When an In atom (neighbours O at 2.07, 2.09, 2.15, 2.20 and 2.21 Å; nearest metal In at 3.28 Å) in amorphous indium gallium oxide with an atomic In:Ga ratio of 3:1 (defect-free, melt-quenched sample 5) is calculated with r2SCAN ΔSCF (remark: not checked against measurements; a learned potential made the glass), the In 3d core-level shift (CLS) from the mean In binding energy in the pristine film is 0.28 eV.
When the reaction B-N + CH3OH → B-OCH3 + H-N of one molecule with one B-N bond in amorphous SiBCN containing 8 atomic percent hydrogen (modeled as Si28B24N54C8H10) (at one 1.51 Å bond picked as typical, with the attacked B bonded to 2 N and 1 C, and the leaving N to 1 B and 2 Si at angles of 124° and 140° to the bond, with the molecule beside it, before it reacts) is calculated with r2SCAN+rVV10 (remark: the glass is a bond-switching model), the separation between the B under attack and the departing N is 1.51 angstrom, the interatomic distance from the attacked B center to the O of the reacting molecule is 5.95 angstrom, the O(molecule)–H(transferred) distance is 0.97 angstrom and the distance between the leaving N and the transferred H is 6.73 angstrom.
We ran PBEsol ΔSCF on r2SCAN+rVV10 geometries on a C atom (bonded to H and 2 C, and to 2 Mo of the surface; one of 2 alike) of intact adsorbed CpH on adsorbate-free Mo(110) (0.89 nm⁻² coverage) (remark: not checked against measurements) and found that its core-level C 1s binding-energy shift (relative to C bonded to H and 2 C in gaseous CpH, C-C 1.35 to 1.49 Å, after adding the adsorbate-free surface's work function) is -0.94 eV.
When interstitial C in MgZn7Se8 (space group F-43m) (an ordered alloy) is calculated with DD-RSH-CAM, the r_min(C–Se), charge state q = +3 is 1.89 angstrom, the r_min(C–Se), charge state q = +2 is 1.85 angstrom, the r_min(C–Se), charge state q = +1 is 1.73 angstrom, the r_min(C–Se), charge state q = 0 is 1.80 angstrom, the r_min(C–Se), charge state q = -1 is 1.88 angstrom and the r_min(C–Se), charge state q = -2 is 1.94 angstrom.
When Ba on Hf's site next to Sn on Hf's site in monoclinic HfO2 (space group P21/c) (in its lowest form at each charge) is calculated with HSE06 (remark: the supercell may bias an open shell's anisotropy; not checked against measurements), the E_f(strained) − E_f(unstrained) for q = -1 at EF = E_VBM, hydrostatic ΔV/V0 = -1.5% is 374 meV, the E_f(strained) − E_f(unstrained) for q = -1 at EF = E_VBM, hydrostatic ΔV/V0 = +1.5% is -388 meV, the ΔE_form (-2% biaxial strain, (001) plane, q = -1, EF at VBM) is 692 meV, the ΔE_form (+2% biaxial strain, (001) plane, q = -1, EF at VBM) is -665 meV, the strain-induced shift in formation energy for charge state q = -1 with EF at the valence band maximum, uniaxial stress along [100], ε = -1% is 118 meV and the strain-induced shift in formation energy for charge state q = -1 with EF at the valence band maximum, uniaxial stress along [100], ε = +1% is -134 meV.
We ran r2SCAN on Mg replacing Al at the Σ11(113)[1-10] symmetric tilt GB of L1_2-Al3Sc (solute swapped for an Al atom 2.6 Å from the plane of the boundary, one per 1.11 nm² of boundary area) (remark: not checked against measurements) and found that its segregation energy E_seg (zero: solute substituting in bulk Al3Sc, negative: bound) is 0.00 eV.
When the reaction (CH3)2NNH2* → N(CH3)2* + NH2* on Ru(0001) precovered with 1.3 cod per nm² (1.59 nm² cell, cod: 1,5-cyclooctadiene) is calculated with harmonic transition-state theory on optB88-vdW//rev-vdW-DF2 (remark: the same calculation in rev-vdW-DF2 missed its lab check on clean surfaces' barriers; may be too fast, as any rise to the separated fragments isn't counted), the lg(k_fwd/s⁻¹) at 200 °C is 11.4, the lg(k_fwd/s⁻¹) at 300 °C is 11.8 and the lg(k_fwd/s⁻¹) at 400 °C is 12.0.
We ran rev-vdW-DF2 on the sublimation 1/2 Os2(C5H4Me)2(CO)4(s) → OsC8H7O2(g) (molecular crystal, space group P21/c, 2 formula units per primitive cell, hypothetical packing copied from the Ru analogue) (remark: this method missed its lab check on differences between like compounds; probably too high, as the crystal has no thermal expansion or disorder) and found that its entropy change on sublimation at 298 K and 1 bar is 231 J/(mol K).
When the elementary step SiHF3* → SiF3* + H* at the Co/Si-terminated (110) surface of CoSi2 is calculated with r2SCAN+rVV10//rev-vdW-DF2 (remark: the same calculation in rev-vdW-DF2 missed its lab check; it probably has a faster way to split), the transition-state energy relative to the adsorbed reactant is 0.53 eV and the transition-state energy relative to the gas-phase reactant is 0.24 eV.
When an In dangling bond (backed by two P and one O) with Si in place of the In near the interface of Al2O3 on In-terminated InP(001) (InP side, 0.4 Å from interface 1, i.e. the upper (001) face of InP with cation termination meeting Al2O3) is calculated with HSE06 (remark: one site in one model), the net spin moment of the cell at charge -1 is 1 μB, the shortest bond length of the Si atom, to P, charge state -1 is 2.351 angstrom, the intrinsic atomic orbital (IAO) partial charge of Si in charge state -1 is 0.09 e and the Hirshfeld spin moment of the Si atom carrying the most spin, charge state -1 is 0.52 μB.
When the gas-phase protolysis Ni(Me-amd)2 + HCOOH → Ni(Me-amd)(HCOO) + HMe-amd (HMe-amd: N,N'-dimethylacetamidine, Me-amd: N,N'-dimethylacetamidinate) is calculated with ωB97M-V//ωB97X-D3(BJ) (remark: this method missed its lab check on activation energies; the saddle lies below the separated products; spin-contaminated), the ΔH‡ (298 K, singlet path, vs. separated reactants) is -40.7 kJ mol⁻¹.
We ran r2SCAN on the fluorine interstitial (F_{i}) in hexagonal hafnium (space group P63/mmc, #194) (lowest-energy site, F coordinated by 6 Hf) and found that its QTAIM atomic charge q(F) is -0.91 e and its QTAIM atomic basin volume of F is 9.0 Å3.
When the band of the N-H stretch of weakly hydrogen-bonded NH bonded to Hf and two Si (one mode per cell) at the reacting site after the step N-H* + Hf(NMe2)4 → N-Hf(NMe2)3* + HNMe2 on a-Si3N4 surface model with NH2 and NH terminations (areal densities of 4.3 and 4.3 nm⁻², respectively) (supercell cross-section 1.2 nm²) is calculated with r2SCAN+rVV10 (remark: such values missed their lab check in r2SCAN+rVV10; one small patch, and a learned potential made the glass; the product may have lower forms), the harmonic frequency is 3303 cm⁻¹ and the harmonic vibrational frequency upon H-to-D isotopic substitution is 2412 cm⁻¹.
We ran r2SCAN+rVV10//rev-vdW-DF2 on the reaction Cu(hfac)(cod)* → Cu(CF3C(O)CC(CF3)O)(cod)* + H* on Al-terminated θ-CuAl2(001) precovered with 13.7 H per nm² (1.83 nm² cell, cod: 1,5-cyclooctadiene, hfac: hexafluoroacetylacetonate) (remark: the same calculation in rev-vdW-DF2 missed its lab check on clean surfaces' barriers; the surface itself rearranges; the layer rearranges into a higher form than its reference, and a lower one may exist; an adsorbed state may be short-lived; it may split as it lands; may include a further rebuilding of the surface) and found that its transition-state energy relative to the adsorbed reactant is 3.53 eV.
We ran r2SCAN+rVV10 on Zr(NEtMe)4 adsorbed on Ge(100)-(2×1), with one OH and one H on each dimer, and every OH on the same side of the row (non-dissociative adsorption, θ = 0.39 nm⁻²) (remark: at best metastable, as a reacted form is lower in r2SCAN+rVV10) and found that its minimum Zr-O distance between adsorbate Zr and surface O is 2.39 angstrom, its min. d(H···N), H-bond with surface O-H as the donor is 1.70 angstrom, its largest change in Zr-N bond length on adsorption is 0.102 angstrom and its largest change in C-N bond length on adsorption is 0.031 angstrom.
We ran BEEF-vdW on rev-vdW-DF2 geometries on an ordered monolayer of the carboxylic acid C7HF5O2 (R-COOH → RCOO* + ½ H2, R = pentafluorophenyl) on bare Ir(111) substrate (remark: not checked against measurements; a thicker slab probably binds a little more strongly; a small difference, which magnifies errors) and found that its reaction energy per additional molecule as coverage goes from 2.62 to 3.14 nm⁻² (negative if favourable) is -0.8 eV and its reaction energy per additional molecule as coverage goes from 3.14 to 3.93 nm⁻² (negative if favourable) is -2.2 eV.
We ran r2SCAN on the 14 O atoms (those within 4 Å of the defect) at an O vacancy holding one H (charge -1; as H on metal; the missing O was bonded to 1 In and 3 Zn; nearest metals In at 1.7 Å, Zn at 1.9 Å, Zn at 2.0 Å, Zn at 2.2 Å and Zn at 3.1 Å) in amorphous indium zinc oxide with an atomic In:Zn ratio of 1:3 (remark: not checked against measurements; a learned potential made the glass; it may ionize in a larger cell; metals trap two of the electrons, and in HSE06 such forms are almost never as stable as charge +1; without the cell's charged background, about 0.2 eV higher per unit of positive charge) and found that its mean initial-state O 1s core-level shift (CLS) in binding energy vs. the same atoms without the defect is -0.09 eV.
We ran r2SCAN on HSE06 geometries on a nitrogen–nitrogen defect pair (NO–NO) in A-type lanthanum oxide (charge +2, spin 1, on the O site with 6 La at a mean 2.73 Å and the O site with 4 La at a mean 2.39 Å, about Cs symmetry, nucleus: La with 5 O at 2.28 to 2.66 Å and 2 N at 2.47 to 3.04 Å, 3.04 Å from the atom with the most spin, mean of 2 alike) (remark: the isotropic part lacks core polarization) and found that its ¹³⁹La isotropic hyperfine coupling constant is 38.6 MHz and its anisotropic ¹³⁹La hyperfine coupling constant b (A∥ = a + 2b) is 7.89 MHz.
When Sc on Mg's site next to Sc on Mg's site in MgO (space group Fm-3m) (in its lowest form at each charge) is calculated with r2SCAN (remark: the supercell may bias an open shell's anisotropy; not checked against measurements), the lowest eigenvalue of the elastic dipole tensor in charge state 0 (positive for lattice expansion) is 7.4 eV, the intermediate eigenvalue of the elastic dipole tensor in charge state 0 (positive for lattice expansion) is 11.8 eV and the maximum eigenvalue of the elastic dipole tensor Pij for q = 0 (positive = expansive) is 15.2 eV.
When an O atom (bonded to 3 In and 1 Zn at 1.94 to 2.27 Å) in amorphous In-Zn oxide (In:Zn = 5:1) (defect-free, quenched sample 7) is calculated with LAK on r2SCAN geometries (remark: such values missed their lab check; a learned potential made the glass), the C_Q (e²qQ/h) of ¹⁷O is -2.83 MHz.
When H interstitial in amorphous In-Sn-Zn-O (In:Sn:Zn = 3:1:2) (charge -1, H coordinated by Sn at 1.80 Å and Zn at 2.00 Å, nearest-neighbour O of H at 2.46 Å) is calculated with r2SCAN (remark: a learned potential made the glass; this method's wavenumbers just missed their lab check), the largest harmonic wavenumber of the hydrogen vibrations is 1580 cm⁻¹ and the net charge on H by Bader partitioning is -0.44 e.
We ran HSE06 on Mn on Ti's site in anatase TiO2 (space group I41/amd) (net spin 4 μB at charge -1 and 5 μB at charge -2) (remark: from an extrapolated curve; such values missed their lab check) and found that its E_rel (q = -2, from the q = -1 geometry) is 1.29 eV and its SHR in charge state -2, from the geometry of charge state -1 is 31.
When perovskite SrHfO3 with 2 Bi substituting for Sr and 1 Sr vacancy per 8 formula units (lowest-energy configuration found, zero stress, space group Pm, pseudocubic axes with a ≤ b ≤ c) is calculated with PBEsol (remark: not checked against measurements), the unit cell parameter a is 4.059 angstrom, the lattice constant b is 4.060 angstrom, the lattice constant c is 4.080 angstrom, the V per formula unit is 67.23 Å3, the average cation–anion–cation bond angle between linked octahedra is 155.2 degrees and the largest departure of a unit-cell angle from 90° is 0.3 degrees.
We ran r2SCAN on hexagonal zinc sulfide (space group P63mc, #186) (wurtzite, uniaxial tension along [2-1-10], all other stress components relaxed) and found that its Zn-S bond length (most elongated bond of this type) under a tensile strain of 27.5% is 2.612 angstrom, its Zn-S bond length (most elongated bond of this type) under a tensile strain of 30% is 2.646 angstrom and its Zn-S bond length (most elongated bond of this type) under a tensile strain of 32.5% is 2.680 angstrom.